r²SCAN predicts that La3BeAlO7 (space group P6_3) has a total magnetic moment per atom of 0.00 Bohr magnetons per atom.
r2SCAN+rVV10 gives HfInB (space group P-3m1) a ΔEf of -0.60 eV per atom.
Experimentally, MgCd3 (P63/mmc) has a shear modulus of 11 GPa (Voigt average from measured stiffnesses). r2SCAN+rVV10 predicts that D019 Mg0.25Cd0.75 (space group P6_3/mmc) has a shear modulus G of 18.6 GPa and an elastic modulus (E) of 50.4 GPa.
HSE predicts that Mg2Sc2O5 (space group R-3m) has a theoretical band-gap energy of 6.13 eV.
r²SCAN predicts that the (100) surface of K2BiPaO6 (space group Fm-3m) has an E_surf of 1.02 J m⁻².
r2SCAN+rVV10 gives the (100) surface of LiMg2InTe4 (space group Pmn21) an E_surf of 0.42 J m⁻².
r²SCAN gives Hf5Te3 (space group P63/mcm) a cell volume per atom of 21.7 Å3/atom.
r2SCAN+rVV10 predicts that triclinic MoO3·H2O has an EST (electron) of 0.60 eV, an electron polaron level below the CBM of 1.49 eV and an energy level below the CBM of an electron self-trapped on Mo of 1.49 eV.
GGA-PBEsol gives Cu2Be3B (02-21) (space group R-3m) a work function φ of 4.78 eV.
r2SCAN+U (on a learned potential's structures, which DFT didn't relax again where its forces were small, with any size correction from that potential's own relaxations) gives BaMnF4 (space group Cmc21) (remark: here with no correction for the supercell's size) a migration energy for vacancy-mediated F diffusion along the most favorable pathway of 0.31 eV.
r2SCAN+rVV10 gives a neutral Te vacancy defect in CdMn3Te4 (space group P-43m) (Te-rich) a formation enthalpy of 3.34 eV.
r²SCAN predicts that Cu11Hg6ZnSn5BTe24 (space group P1) has an incompressibility of 49 GPa.
r²SCAN gives Ca2PbZrO6 (space group P2_1/c) a ΔEf of -2.77 eV per atom.
PBEsol, with faces that a learned potential relaxed and DFT didn't predicts that barium bismuthate (space group P-1) has a formation energy of a 5 nm nanoparticle from MLIP-relaxed slabs (no DFT relaxation) of -1.745 eV per atom.
r2SCAN+U+rVV10 gives strontium peroxide (space group P2/c) a total magnetic moment per atom of 0.00 Bohr magnetons per atom.
r²SCAN gives the (100) surface of FeCo (space group Fd-3m) an E_surf of 2.75 J m⁻².